First-principles data

an As vacancy near the interface of Al2O3 on In0.5Ga0.5As(110) (7.1 Å into the In0.5Ga0.5As from interface 1, the upper (110) face of In0.5Ga0.5As against Al2O3, at a site bonded to 2 Ga + 2 In) was studied in HISS (remark: one site in one model; one charge is only metastable; the same calculation in HSE06 missed its lab check), where its E$_{t}$ − E$_{v}$ (+1/0), In$_{0.5}$Ga$_{0.5}$As equals 0.96 eV.